Task: estimate the r2SCAN + spin-orbit coupling result for Cd3BeO4 (cadmium beryllium oxide) (Pmn21) (remark: The undoped crystal's own electrons and holes change the coefficient by 10 μV/K or more up to 10¹⁹ per cm³ at 900 K, and the second set's often at heavier doping and lower temperature too. Those values, of which some even have their sign reversed, hang on the gap, and on giving electrons and holes the same relaxation time. r2SCAN usually makes a gap too narrow. HSE06 gives these bands a gap of 1.84 eV).
Answer: σaa/τ at zero doping and T = 600 K 0.0016 ×10¹⁸ per Ω m s, σaa/τ at zero doping and T = 900 K 0.054 ×10¹⁸ per Ω m s, intrinsic b-axis conductivity per unit relaxation time (σb/τ) at T = 600 K 0.0015 ×10¹⁸ per Ω m s, intrinsic b-axis conductivity per unit relaxation time (σb/τ) at T = 900 K 0.051 ×10¹⁸ per Ω m s, conductivity-to-relaxation-time ratio (undoped, c direction, 600 K) 0.0014 ×10¹⁸ per Ω m s and conductivity-to-relaxation-time ratio (undoped, c direction, 900 K) 0.049 ×10¹⁸ per Ω m s

Task: estimate the r2SCAN+rVV10 result for Sr2P7I (P213) (remark: without LO-TO splitting).
Answer: highest-frequency Γ mode without LO–TO splitting 465 cm⁻¹

Q: What does PBEsol + spin-orbit coupling give for half-Heusler BiNiMg (F-43m)?
A: The unscreened plasma energy ħω_pl is 5.0 eV, the Fermi-surface rms of the electron group velocity is 0.63 ×10⁶ m/s, the Allen–Dynes logarithmically averaged phonon energy is 14 meV, the α²F(ω)/ω-weighted RMS phonon energy is 17 meV, the Eliashberg function moment 2∫ω α²F(ω) dω is 76 meV² and the phonon energy at which the cumulative electron-phonon coupling λ(ω) reaches half its total is 17 meV.

Q: What does r2SCAN + spin-orbit coupling give for electrons in Ag2GeTe2Se (Cmc21) (remark: The undoped crystal's own electrons and holes change the coefficient by 10 μV/K or more up to 10¹⁹ per cm³ at 600 K and up to 10²⁰ at 900 K, and the second set's often at heavier doping and lower temperature too. Those values hang on the gap, and on giving electrons and holes the same relaxation time. r2SCAN usually makes a gap too narrow. HSE06 gives these bands a gap of 0.53 eV)?
A: The maximum PF/τ at 300 K is 7.5 ×10¹⁰ W/(m K² s), the maximum PF/τ at 600 K is 16 ×10¹⁰ W/(m K² s) and the maximum PF/τ at 900 K is 21 ×10¹⁰ W/(m K² s).

Q: What does r²SCAN give for G-phase Ni16Mn6Si7?
A: The Mn RMS displacement per axis at 298 K is 0.084 Å, the Ni RMS displacement per axis at 298 K is 0.067 Å and the Si RMS displacement per axis at 298 K is 0.068 Å.

Task: estimate the r2SCAN+rVV10 result for Ba3P4 (barium phosphide) (Fdd2) (at 300 K).
Answer: lattice contribution to the thermal conductivity 1.5 W/m·K, lattice thermal conductivity κ_pure of isotopically pure material 1.5 W/m·K, lattice thermal conductivity including grain-boundary scattering (100 nm grains) 0.99 W/m·K, thermal diffusivity due to phonons 1.2 mm²/s, isochoric heat capacity per unit volume 1.30 MJ/(m³ K) and Cv-weighted anharmonic phonon linewidth as % of frequency 2.8

Task: estimate the PBEsol + spin-orbit coupling result for tungsten digermanide (WGe2) (Pnma).
Answer: electron-phonon coupling strength 0.10, relative contribution of the three lowest phonon branches to λ 13 %, superconducting transition temperature 0.00 K, anisotropic Tc 0.00 K, renormalized Sommerfeld coefficient γ0(1 + λep) 1.1 mJ/(K² mol of formula units) and electronic density of states N(EF) for both spin directions 0.15 per eV per atom

Q: What does r²SCAN give for TiSr2O3F2 (P4/nmm)?
A: The ν of the strongest IR band is 311 cm⁻¹, the absolute infrared intensity of the most intense band is 3189 km/mol, the total integrated IR intensity is 6295 km/mol and the maximum polar-mode LO frequency ωLO is 893 cm⁻¹.

Task: estimate the r²SCAN result for silver nitrate (AgNO3) (R3c).
Answer: optical permittivity ε_opt 3.42, phonon contribution to the static permittivity 4.04, n 1.85, Δn 0.358, electronic zero-frequency reflectivity R(0) 0.089 and electronic polarizability αe 6.70 Å³ per formula unit
Experiment gives AgNO3 (Pbca) a refractive index of 1.744 (293 K).

Task: estimate the r²SCAN result for MoSi2-type Ti2Pd (I4/mmm).
Answer: resistivity temperature coefficient α at 300 K 0.37 % per K, resistivity ρ at T = 77 K 2.4 uOhm cm, lowest 8 nm nanowire resistivity among the three axes at 300 K 26 uOhm cm, current-weighted carrier mean free path ℓ (300 K) 7.8 nm, Drude momentum relaxation time at 300 K 15 fs and electronic contribution to the thermal conductivity at 300 K (Wiedemann–Franz law) 47 W/m·K

Task: estimate the r2SCAN + spin-orbit coupling result for holes in BaLaCuTeS2 (Cmcm) (remark: The undoped crystal's own electrons and holes change the coefficient by 10 μV/K or more up to 10¹⁸ per cm³ at 900 K, and the second set's often at heavier doping and lower temperature too. Those values hang on the gap, and on giving electrons and holes the same relaxation time. r2SCAN usually makes a gap too narrow. HSE06 gives these bands a gap of 1.60 eV).
Answer: maximum PF/τ at 300 K 8.7 ×10¹⁰ W/(m K² s), maximum PF/τ at 600 K 16 ×10¹⁰ W/(m K² s) and maximum PF/τ at 900 K 22 ×10¹⁰ W/(m K² s)

Task: estimate the r²SCAN result for ErNi4Cd (F-43m).
Answer: intrinsic resistivity at 300 K 12.0 uOhm cm

Q: What does r²SCAN give for Nb2Ni intermetallic (I4/mcm)?
A: The unscreened plasma energy ħω_pl is 3.9 eV, the Fermi-surface rms of the electron group velocity is 0.28 ×10⁶ m/s, the electronic density of states N(EF) for both spin directions is 1.17 per eV per atom, the electron-phonon coupling strength is 0.76, the transport electron-phonon coupling constant is 0.76 and the phonon energy ħω where cumulative λtr(ω) reaches λtr/2 is 18 meV.

Task: estimate the r²SCAN result for Zn2GeSiP4 (I-4).
Answer: optical permittivity ε_opt 10.0, phonon contribution to the static permittivity 1.71, n 3.17, Δn 0.032, electronic zero-frequency reflectivity R(0) 0.270 and electronic polarizability αe 27.8 Å³ per formula unit

Task: estimate the r²SCAN result for Sc4RuPd3 (P4/mmm).
Answer: SC transition temperature (mu star = 0.10) 0.00 K and SC transition temperature (mu star = 0.16) 0.00 K

Task: estimate the HSE06 + spin-orbit coupling result for p-type carriers in YCu2ScTe4 (yttrium copper scandium telluride) (P2/m).
Answer: max. power factor/τ (Seebeck magnitude ≥ 100 μV/K, T = 300 K) 3.2 ×10¹⁰ W/(m K² s)